Calculated properties

At the DFT (r2SCAN) level, Ca1 P2 (P2₁/c) shows a C44 of 29.9 GPa, a C55 of 22.3 GPa, a C66 of 32.1 GPa, a C15 of 13.4 GPa, a C25 of 7.3 GPa and a C35 of 11.6 GPa. According to r2SCAN+U, Ba1 Co1 La1 Nb1 O6 (P1) has a C45 of -0.8 GPa, a C46 of 2.6 GPa and a C56 of -0.4 GPa. At the r2SCAN+U level, SrMgNi(PO4)2 (P-1) shows a C11 of 205 GPa, a C12 of 66.2 GPa, a C13 of 61.7 GPa, a C22 of 79.0 GPa, a C23 of 63.3 GPa and a C33 of 159 GPa. According to r2SCAN+U, Cr1 O8 Ta2 Zn2 (P-1) has a C44 of 27.7 GPa, a C55 of 46.6 GPa, a C66 of 70.4 GPa, a C14 of -5.7 GPa, a C15 of 9.2 GPa and a C16 of 13.2 GPa. At the DFT (r2SCAN) level, Sc2Ni21B6 (Fm-3m) shows a C11 of 349 GPa, a C12 of 171 GPa and a C44 of 99.0 GPa. According to DFT (r2SCAN), Au1 Cu1 Sr2 (P2₁/m) has a C44 of 19.1 GPa, a C55 of 17.7 GPa, a C66 of 21.7 GPa, a C15 of 5.5 GPa, a C25 of 0.0 GPa and a C35 of -3.5 GPa. At the DFT (r2SCAN) level, Ir1 Ni3 Zr4 (Pmm2) shows a C11 of 183 GPa, a C12 of 143 GPa, a C13 of 119 GPa, a C22 of 216 GPa, a C23 of 138 GPa and a C33 of 219 GPa. According to r2SCAN+rVV10, Ba1 La4 Te5 (C2/m) has a C46 of -20.1 GPa. According to DFT (r2SCAN), VMoIrPt (Pmmm) has a C11 of 440 GPa, a C12 of 261 GPa, a C13 of 197 GPa, a C22 of 438 GPa, a C23 of 194 GPa and a C33 of 511 GPa. At the r2SCAN+U level, Cr1 O6 Sr2 Ti1 (C2/m) shows a C44 of 104 GPa, a C55 of 108 GPa, a C66 of 116 GPa, a C15 of -19.7 GPa, a C25 of 7.6 GPa and a C35 of -1.9 GPa. At the DFT (r2SCAN) level, Ca1 La2 S4 (I-42d) shows a C11 of 133 GPa, a C12 of 31.2 GPa, a C13 of 38.5 GPa, a C33 of 122 GPa, a C44 of 30.3 GPa and a C66 of 28.3 GPa. At the DFT (r2SCAN) level, Ti3Rh2Cu (Cmmm) shows a C11 of 254 GPa, a C12 of 126 GPa, a C13 of 172 GPa, a C22 of 270 GPa, a C23 of 160 GPa and a C33 of 225 GPa. At the DFT (r2SCAN) level, La5YGa6 (Cmmm) shows a C44 of 45.6 GPa, a C55 of 46.3 GPa and a C66 of 17.1 GPa. At the DFT (r2SCAN) level, orthorhombic LiBH₄ shows a C44 of 1.2 GPa, a C55 of 10.4 GPa and a C66 of 6.4 GPa. According to DFT (r2SCAN), Ag1 Ru1 Zn2 (P4/mmm) has a C11 of 258 GPa, a C12 of 92.8 GPa, a C13 of 136 GPa, a C33 of 198 GPa, a C44 of 103 GPa and a C66 of 59.9 GPa. At the DFT (r2SCAN) level, Ag2 Mg8 Sn1 (Imm2) shows a C11 of 81.6 GPa, a C12 of 31.5 GPa, a C13 of 40.5 GPa, a C22 of 70.0 GPa, a C23 of 40.3 GPa and a C33 of 65.1 GPa.